{"formula": "CsRbGeSe2S", "sg": "C2/m", "xc": "r2SCAN+rVV10", "quadrupole coupling size (Rb) [MHz]": 9.73, "highest NQR line (Rb) [MHz]": 5.03, "field gradient Vzz (Ge) [×10²¹ V/m²]": -9.12, "field gradient's asymmetry (Ge)": 0.77, "quadrupole coupling size (Ge) [MHz]": 43.2, "highest NQR line (Ge) [MHz]": 6.85}
{"formula": "K2CuNbS4", "sg": "Fddd", "xc": "r2SCAN+rVV10", "quadrupole coupling size (Cu) [MHz]": 8.25, "highest NQR line (Cu) [MHz]": 4.30, "field gradient Vzz (Nb) [×10²¹ V/m²]": -5.08, "field gradient's asymmetry (Nb)": 0.70, "quadrupole coupling size (Nb) [MHz]": 39.3, "highest NQR line (Nb) [MHz]": 6.29}
{"formula": "C11H8ClN3O", "sg": "P-1", "xc": "r2SCAN+rVV10", "quadrupole coupling size (Cl) [MHz]": 68.7, "highest NQR line (Cl) [MHz]": 34.4}
{"formula": "SrZn3As3", "sg": "P63/m", "xc": "r2SCAN+rVV10", "quadrupole coupling size (Zn) [MHz]": 14.3, "highest NQR line (Zn) [MHz]": 4.24, "field gradient Vzz (As) [×10²¹ V/m²]": 7.12, "field gradient's asymmetry (As)": 0.11, "quadrupole coupling size (As) [MHz]": 53.5, "highest NQR line (As) [MHz]": 26.8}
{"formula": "orthorhombic CoMg14CaO16", "sg": "Pmmm, orthorhombic", "xc": "r2SCAN+U", "quadrupole coupling size (Co) [MHz]": 105, "highest NQR line (Co) [MHz]": 21.8}
{"formula": "SrIr2Zn2", "sg": "I4/mmm", "xc": "r2SCAN meta-GGA", "quadrupole coupling size (Zn) [MHz]": 3.93, "highest NQR line (Zn) [MHz]": 1.18}
{"formula": "rhombohedral CuNi2Ge4", "sg": "R-3m, rhombohedral", "xc": "r2SCAN meta-GGA", "quadrupole coupling size (Cu) [MHz]": 27.3, "highest NQR line (Cu) [MHz]": 13.6}
{"formula": "Mg2Ni3Si", "sg": "P63/mmc", "xc": "r2SCAN meta-GGA", "quadrupole coupling size (Ni) [MHz]": 10.8, "highest NQR line (Ni) [MHz]": 6.10, "field gradient Vzz (Si) [×10²¹ V/m²]": -3.54, "field gradient's asymmetry (Si)": 0.00}